Simulation summary

formula  space group  case  theory  length of lattice vector a [angstrom]  average bond length at the dopant site (12 nearest neighbors) [angstrom]  relative change in volume per atom [%]
Pt  Fm-3m  Sb substituting for Pt, 1 in 27  DFT-r2SCAN  3.954  2.797  1.069